Simulation summary

Q: What does HSE06@PBE give for wurtzite boron monoarsenide?
A: The computed band gap is 1.78 eV.
Experiment gives BAs (zincblende, F-43m) a band gap of 1.82 eV.

Q: What does DFT-PBE give for TaSiC2 in Pm (-2.25% [001] uniaxial strain, lateral dimensions fixed)?
A: The computed band gap is 0.00 eV.

Task: estimate the rev-vdW-DF2 result for GeBi3SbS7 in P3m1 (-1% biaxial strain in the (0001) plane).
Answer: computed band gap 0.57 eV

Q: What does DFT-r2SCAN give for TiSiC2 in P3m1?
A: The computed band gap is 1.37 eV.

Task: estimate the DFT-PBEsol result for Cu2NiFe2 in Immm.
Answer: computed band gap 0.00 eV

Q: What does DFT-HSE06 give for AlYSi2O7 in C2 (lattice fixed to that of YScSi2O7)?
A: The computed band gap is 5.84 eV.

Q: What does DFT-PBE give for AgNaS in Pnma (external pressure of 8 GPa)?
A: The computed band gap is 0.22 eV.

Q: What does DFT-r2SCAN give for beta-trigermanium tetranitride in P63/m (ε_biax = +2.4% in the (0001) plane, all other strains zero)?
A: The computed band gap is 1.86 eV.

Task: estimate the WC result for a two-dimensional structure of PtZrS2Se2.
Answer: computed band gap 0.55 eV

Task: estimate the HSE06@PBE result for KLiNb2Se4 in P-3m1 (+3% uniaxial strain along [11-20]).
Answer: computed band gap 0.99 eV

Task: estimate the PBE0@PBE result for CdBaAsF in P4/nmm (uniaxially strained by +1% along [001]).
Answer: computed band gap 2.40 eV

Task: estimate the PW91 result for LiCd in Pm-3m (at 1 GPa).
Answer: computed band gap 0.00 eV